* TbAgPb (P63mc): r2SCAN interband ε2 (0.5 eV) 4.0, interband ε2 (0.75 eV) 12, interband ε2 (1 eV) 24, interband ε2 (1.25 eV) 17, interband ε2 (1.5 eV) 18, interband ε2 (2 eV) 30
* yttrium magnesium palladium silicide (Y3Mg3PdSi2) (#189): r2SCAN interband ε2 (3 eV) 13, interband ε2 (5 eV) 6.8
* intermetallic La3Cu2In7 (#166): r2SCAN interband ε2 (0.5 eV) 40, interband ε2 (0.75 eV) 37, interband ε2 (1 eV) 41, interband ε2 (1.25 eV) 43, interband ε2 (1.5 eV) 37, interband ε2 (2 eV) 27
* Ca2Pd3AlSi4 (P-4m2): r2SCAN interband ε2 (0.5 eV) 64, interband ε2 (0.75 eV) 46, interband ε2 (1 eV) 23, interband ε2 (1.25 eV) 23, interband ε2 (1.5 eV) 17, interband ε2 (2 eV) 9.1
* intermetallic La2MgAg3Sn4 (#115): r2SCAN interband ε2 (0.5 eV) 32, interband ε2 (0.75 eV) 21, interband ε2 (1 eV) 22, interband ε2 (1.25 eV) 24, interband ε2 (1.5 eV) 26, interband ε2 (2 eV) 20
* palladium bismuth selenide (Pd3Bi2Se2) (#199): r2SCAN interband ε2 (3 eV) 14, interband ε2 (5 eV) 6.6
* intermetallic NiPt5Zn6 (#10): r2SCAN interband ε2 (0.5 eV) 18, interband ε2 (0.75 eV) 16, interband ε2 (1 eV) 17, interband ε2 (1.25 eV) 16, interband ε2 (1.5 eV) 16, interband ε2 (2 eV) 15
* intermetallic NbPd15Sn4 (#123): r2SCAN interband ε2 (0.5 eV) 48, interband ε2 (0.75 eV) 46, interband ε2 (1 eV) 52, interband ε2 (1.25 eV) 52, interband ε2 (1.5 eV) 50, interband ε2 (2 eV) 34
* iridium silicide (Ir2Si) (#225): r2SCAN interband ε2 (3 eV) 11, interband ε2 (5 eV) 8.6
* SrCu9Si4 (I4/mcm): r2SCAN interband ε2 (3 eV) 14, interband ε2 (5 eV) 6.3
* TaMo2Cr (P4mm): r2SCAN interband ε2 (0.5 eV) 76, interband ε2 (0.75 eV) 44, interband ε2 (1 eV) 40, interband ε2 (1.25 eV) 39, interband ε2 (1.5 eV) 32, interband ε2 (2 eV) 28
* intermetallic ScAu (#62): r2SCAN interband ε2 (3 eV) 11, interband ε2 (5 eV) 7.1
* intermetallic RuPt2Al4 (#166): r2SCAN interband ε2 (0.5 eV) 17, interband ε2 (0.75 eV) 19, interband ε2 (1 eV) 23, interband ε2 (1.25 eV) 22, interband ε2 (1.5 eV) 15, interband ε2 (2 eV) 13
* delta-Pd2Al3: r2SCAN interband ε2 (0.5 eV) 25, interband ε2 (0.75 eV) 18, interband ε2 (1 eV) 9.3, interband ε2 (1.25 eV) 8.5, interband ε2 (1.5 eV) 12, interband ε2 (2 eV) 18
* intermetallic Sr2Pd2Pb (#15): r2SCAN interband ε2 (3 eV) 7.2, interband ε2 (5 eV) 4.5
* intermetallic Mg2Bi (#129): r2SCAN+rVV10 interband ε2 (3 eV) 16, interband ε2 (5 eV) 4.5
* strontium manganese antimonide (SrMnSb2) (#129): r2SCAN+rVV10 interband ε2 (3 eV) 9.6, interband ε2 (5 eV) 8.1
* magnesium silicide (MgSi) (#63): r2SCAN interband ε2 (0.5 eV) 22, interband ε2 (0.75 eV) 19, interband ε2 (1 eV) 13, interband ε2 (1.25 eV) 11, interband ε2 (1.5 eV) 11, interband ε2 (2 eV) 9.9
* Sr6P3O2 (#139): r2SCAN+rVV10 interband ε2 (0.5 eV) 18, interband ε2 (0.75 eV) 3.1, interband ε2 (1 eV) 5.1, interband ε2 (1.25 eV) 1.5, interband ε2 (1.5 eV) 0.46, interband ε2 (2 eV) 0.69
* Pd5Pt2In2 (C2/m): r2SCAN interband ε2 (3 eV) 9.8, interband ε2 (5 eV) 5.8
* intermetallic Mg8Zr (#139): r2SCAN interband ε2 (3 eV) 8.0, interband ε2 (5 eV) 1.9
* yttrium indium sulfide (Y4InS2) (#63): r2SCAN+rVV10 interband ε2 (3 eV) 8.3, interband ε2 (5 eV) 6.0
* intermetallic FeRu2Al3 (#123): r2SCAN interband ε2 (3 eV) 11, interband ε2 (5 eV) 6.0
* intermetallic LaFeSn3 (#107): r2SCAN interband ε2 (0.5 eV) 34, interband ε2 (0.75 eV) 29, interband ε2 (1 eV) 36, interband ε2 (1.25 eV) 37, interband ε2 (1.5 eV) 31, interband ε2 (2 eV) 23
* intermetallic Zn3In (#63): r2SCAN interband ε2 (3 eV) 7.3, interband ε2 (5 eV) 1.2
* intermetallic Ni5Zn2Ga (#139): r2SCAN interband ε2 (0.5 eV) 67, interband ε2 (0.75 eV) 51, interband ε2 (1 eV) 55, interband ε2 (1.25 eV) 45, interband ε2 (1.5 eV) 28, interband ε2 (2 eV) 15
* intermetallic Ti2Pd3Pt (#65): r2SCAN interband ε2 (3 eV) 25, interband ε2 (5 eV) 7.8
* titanium aluminum carbide (TiAl3C3) (#194): r2SCAN interband ε2 (3 eV) 4.3, interband ε2 (5 eV) 8.9
* intermetallic ScZr2Al2 (#127): r2SCAN interband ε2 (3 eV) 11, interband ε2 (5 eV) 9.1
* intermetallic YCu3Ga2 (#65): r2SCAN interband ε2 (3 eV) 11, interband ε2 (5 eV) 8.4
* magnesium rhodium germanide (MgRh2Ge2) (#139): r2SCAN interband ε2 (0.5 eV) 27, interband ε2 (0.75 eV) 32, interband ε2 (1 eV) 21, interband ε2 (1.25 eV) 13, interband ε2 (1.5 eV) 16, interband ε2 (2 eV) 23
* Sr2Pd3ZnAs4 (P-4m2): r2SCAN interband ε2 (0.5 eV) 69, interband ε2 (0.75 eV) 42, interband ε2 (1 eV) 26, interband ε2 (1.25 eV) 23, interband ε2 (1.5 eV) 14, interband ε2 (2 eV) 7.1